Simulation summary

La6NSe3S2 (C2/m), (010) surface, 12.3 Å film / HSE06 / work function 2.52 eV